Q: What does GGA-PBE give for Lu₂TaPO₈ (space group Cm)?
A: The Lu-site bond distance averaged over the first neighbor shell is 2.341 Å.

Q: What does GGA-PBEsol give for ordered NaTa₀.₅Nb₀.₅O₃ (space group R3̄) (remark: doubtful)?
A: The conduction-band effective mass is 0.46 m_0.

Task: estimate the GGA-PBEsol result for the lutetium scandium aluminum oxide LuScAl₂O₆ (space group P4/mmm).
Answer: harmonic mean of the directional hole effective masses 0.673 m_0

Q: What does GGA-PBEsol give for a two-dimensional structure of ordered W₀.₅Mo₀.₅S₂ (uniaxial strain ε_xx = +1%, x ∥ shortest lattice vector)?
A: The ionisation energy is 5.8 eV.

Task: estimate the r2SCANh result for 2H-silicon carbide (space group P6₃mc) (initial structure: wurtzite).
Answer: calculated minimum direct band gap 5.079 eV
Experimentally, SiC (3C, F-43m) has a smallest direct gap of 6.0 eV (298 K).

Task: estimate the GGA-PBE result for the bismuth arsenide Bi₇As₃ (space group Cm).
Answer: mean atomic volume 33 Å³/atom

Task: estimate the HSE result for the zinc copper oxide ZnCuO₂ (space group P4/mmm) (cell parameters taken from ZnCdO₂).
Answer: net magnetic moment μ 0.2 μ_B/atom

Q: What does PBE+D3(BJ) give for ordered PtS₀.₅Se₁.₅ (space group C2/m)?
A: The mean atomic volume is 19 Å³/atom.

Q: What does r²SCAN give for B2NP (space group P3m1)?
A: The mean atomic volume is 9 Å³/atom.

Task: estimate the GGA-PBEsol result for ordered Zr₀.₅Ti₀.₅Si₂ (space group C2/m) (biaxially strained by +0.8% in the (100) plane).
Answer: longest Si–X distance (X = first-shell neighbor) 2.876 Å and lattice strain perpendicular to the (100) planes -0.595 %

Task: estimate the GGA-PBEsol result for the hafnium tin nitride Hf₃Sn₃N₈ (space group R3̄m) (biaxially strained by -2% in the (112̄0) plane).
Answer: calculated minimum direct band gap 0.201 eV

Q: What does GGA-PBEsol give for the indium lithium oxide InLiO (space group P4/mmm) (at 2.5 GPa) (remark: without LO-TO splitting)?
A: The highest-frequency Γ mode without LO–TO splitting is 373 cm^-1.

Task: estimate the GGA-PBE result for MgZn₂S₂Se (space group P3m1) (biaxially strained by +1.5% in the (0001) plane).
Answer: energy difference ΔE with respect to the unstrained lattice 3.543 meV per atom and mean in-plane stress σ_∥ (positive = tensile) 1.742 GPa

Task: estimate the r²SCAN result for the cesium lithium antimonide CsLi₂Sb (space group Fm3̄m).
Answer: ΔE_f -0.4 eV atom⁻¹

Task: estimate the GGA-PBE result for cubic LAO (space group Pm3̄m) (remark: without LO-TO splitting).
Answer: highest-frequency Γ mode without LO–TO splitting 646 cm^-1

Q: What does AM05 give for CrTaN2 (space group Cm) (on the lattice of CrMoN2)?
A: The N(E) within ~0.2 eV of E_F is 0.502 states/eV per atom, the average v_F is 4.058 10⁵ m/s, the spin polarization around the Fermi energy is 8.78 % and the max. atomic spin moment m_s is 0.402 μB.

Q: What does GGA-PBE give for matlockite-type BaFCl (+2.4% equibiaxial strain in (001), other strain components zero)?
A: The energy difference ΔE with respect to the unstrained lattice is 6.289 meV per atom and the mean in-plane stress σ_∥ (positive = tensile) is 1.924 GPa.

Task: estimate the PET-OMat-S (machine-learned potential) result for V2Nb (space group P-3m1).
Answer: ΔE_f 0.3 eV atom⁻¹

Q: What does DFT-LDA give for a sheet of In3GaSe3S (+1.5% biaxial strain in its plane)?
A: The conduction-band effective mass is 0.18 m_0.

Q: What does PET-OMAD-S (machine-learned potential) give for intermetallic AuAg₉InSn (space group P4mm)?
A: The mean atomic volume is 18 Å³/atom.

Q: What does rev-vdW-DF2 give for Pb₄P₂S₅Te₂ (space group R3̄m)?
A: The ΔE_f is -0.3 eV atom⁻¹.

Q: What does GFN1-xTB (tight binding) give for CSi₃ (space group R3m)?
A: The mean atomic volume is 16 Å³/atom.

Task: estimate the GFN1-xTB (tight binding) result for W₃ReS₄Se₄ (space group P3m1) (remark: doubtful: it relaxed to a cell whose proportions differ from the given one's by over 8%).
Answer: mean atomic volume 18 Å³/atom

Q: What does SCAN give for ordered ZrSi₁.₅Ge₁.₅C (space group R3m) (remark: doubtful: it includes the strain energy of another functional's geometry)?
A: The ΔE_f is 0.2 eV atom⁻¹.

Task: estimate the vdW-DF-C09 result for ordered Mg₂Sn₀.₅Si₀.₅O₄ (space group F4̄3m).
Answer: conduction-band effective mass 0.32 m_0

Q: What does SevenNet-l3i5 (machine-learned potential) give for Ga3PAsSb (space group P3m1)?
A: The mean atomic volume is 24 Å³/atom.

Task: estimate the rev-vdW-DF2 result for B₂NSb (space group P3̄m1).
Answer: mean atomic volume 12 Å³/atom

Q: What does HSE06@PBE give for Ga2AlP3 (space group Cmc21) (+1.6% biaxial strain in the (100) plane)?
A: The calculated energy gap is 2.1 eV.

Q: What does RPBE give for intermetallic AlRu (space group Pm3̄m) (cell parameters taken from ZrRu)?
A: The N(E) within ~0.2 eV of E_F is 1.183 states/eV per atom and the average v_F is 3.968 10⁵ m/s.

Task: estimate the PET-MAD-S 1.6+D3(BJ) (machine-learned potential) result for In3Ga2AlP6 (space group P3m1) (-1.2% biaxial strain in the (0001) plane).
Answer: mean atomic volume 22 Å³/atom

Task: estimate the PET-OMAD-S (machine-learned potential) result for ordered Ba₀.₅Sr₀.₅TiO₃ (space group P4/mmm) (biaxially strained by +2.4% in the (100) plane).
Answer: energy difference ΔE with respect to the unstrained lattice 14.01 meV per atom and mean in-plane stress σ_∥ (positive = tensile) 7.377 GPa

Q: What does GGA-PBE give for the vanadium titanium carbide V₂TiC₃ (space group P3̄m1)?
A: The mean atomic volume is 9 Å³/atom.